Relaxed structures from a DFT study of the ligand transfer F* + Si(CH3)4 → CH3* + SiF(CH3)3, which hands CH3 to a top Al atom (originally bonded to 5 F) on α-AlF3(11-20)

They can include metastable forms and reference structures, such as a clean host or a free molecule. Learned potentials proposed many of the starting structures, and made any amorphous part.

A slab (Al32C4F96H12Si), relaxed in r2SCAN+rVV10 with the first 20 atoms held:
145
Lattice="11.8504 0 0 4.3882 11.694 0 0 0 27.5" pbc="T T F"
F 0.965 1.328 6.005
F 8.915 1.521 6.021
F 5.028 4.251 6.004
F 12.96 4.435 6.013
F 9.062 7.156 6.022
F 5.164 7.356 6.008
F 13.143 10.1 6.006
F 9.213 10.267 6
F 6.961 2.878 6.901
F 11.018 5.801 6.902
F 15.077 8.724 6.902
F 7.287 11.648 6.902
Al 1.901 1.391 7.354
Al 7.961 1.445 7.357
Al 5.964 4.315 7.354
Al 12.016 4.366 7.356
Al 10.017 7.234 7.358
Al 4.225 7.288 7.354
Al 8.283 10.21 7.353
Al 14.081 10.161 7.354
F 12.88 2.876 7.974
F 5.093 5.802 7.971
F 9.155 8.725 7.973
F 13.211 11.648 7.973
F 6.493 0.765 8.124
F 3.367 2.074 8.116
F 10.553 3.686 8.134
F 7.426 4.991 8.129
F 2.764 6.62 8.147
F 11.486 7.918 8.122
F 6.821 9.528 8.14
F 15.541 10.837 8.147
F 5.374 3.421 8.746
F 1.319 0.497 8.755
F 8.545 2.329 8.765
F 12.598 5.258 8.759
F 9.427 6.348 8.763
F 4.801 8.176 8.765
F 13.496 9.27 8.757
F 8.873 11.102 8.754
F 10.856 1.413 9.246
F 3.058 4.348 9.22
F 7.107 7.255 9.248
F 11.185 10.19 9.228
Al 3.946 2.855 9.652
Al 9.972 2.905 9.668
Al 8.001 5.767 9.667
Al 14.022 5.83 9.672
Al 6.219 8.74 9.679
Al 12.07 8.702 9.659
Al 16.144 11.627 9.682
Al 10.297 11.68 9.657
F 4.932 1.42 10.114
F 8.991 4.339 10.124
F 13.039 7.266 10.126
F 5.262 10.185 10.135
F 10.652 8.073 10.549
F 7.318 0.599 10.573
F 2.545 2.233 10.56
F 11.377 3.522 10.585
F 6.6 5.145 10.579
F 3.552 6.445 10.631
F 7.636 9.363 10.574
F 14.745 10.985 10.595
F 4.564 3.709 11.114
F 12.697 9.545 11.148
F 9.679 10.836 11.145
F 0.545 0.778 11.157
F 9.356 2.071 11.16
F 13.401 4.994 11.155
F 8.622 6.607 11.152
F 5.576 7.912 11.176
F 6.978 2.877 11.564
F 11.004 5.786 11.592
F 7.309 11.656 11.595
F 15.047 8.695 11.684
Al 7.938 1.451 12.048
Al 10.04 7.233 12.031
Al 8.265 10.212 12.038
Al 1.97 1.417 12.079
Al 5.963 4.282 12.056
Al 12.004 4.365 12.066
Al 4.183 7.257 12.123
Al 14.1 10.168 12.075
F 12.907 2.893 12.503
F 5.105 5.784 12.516
F 9.154 8.722 12.475
F 13.222 11.669 12.49
F 11.476 7.811 12.911
F 6.519 0.886 12.976
F 3.396 2.01 12.951
F 10.591 3.787 13.001
F 7.393 4.873 12.972
F 6.847 9.637 12.967
F 15.523 10.744 12.997
F 2.83 6.672 13.138
F 5.396 3.427 13.507
F 1.361 0.592 13.569
F 8.519 2.228 13.601
F 12.571 5.161 13.588
F 9.468 6.465 13.581
F 4.803 8.06 13.646
F 13.49 9.438 13.614
F 8.832 10.973 13.587
F 7.146 7.278 13.743
F 11.168 10.198 13.652
F 10.888 1.441 13.791
F 3.151 4.381 13.974
Al 7.999 5.79 14.335
Al 12.005 8.726 14.314
Al 10.299 11.642 14.331
Al 9.97 2.897 14.387
Al 6.267 8.759 14.369
Al 16.153 11.644 14.376
Al 3.939 2.83 14.498
Al 13.951 5.787 14.54
F 9 4.373 14.808
F 13.02 7.364 14.811
F 5.299 10.204 14.831
F 4.939 1.342 14.864
F 2.623 2.33 15.414
F 10.972 8.641 15.601
F 7.087 5.733 15.717
F 11.196 11.587 15.72
F 15.245 11.565 15.749
F 7.103 8.723 15.787
F 10.718 2.884 15.852
F 4.844 3.649 15.937
H 7.325 1.996 16.405
C 2.462 5.575 16.426
H 2.431 4.526 16.724
H 3.462 5.948 16.667
H 7.845 3.645 16.876
H 13.606 6.133 17.042
C 7.247 2.78 17.16
H 4.617 0.953 17.532
Si 5.497 3.257 17.478
H 5.792 5.65 17.918
H 3.369 2.123 17.982
C 4.428 1.878 18.077
H 7.674 2.365 18.077
C 5.346 4.812 18.455
H 4.312 5.053 18.703
H 4.641 1.691 19.133
H 5.898 4.69 19.391
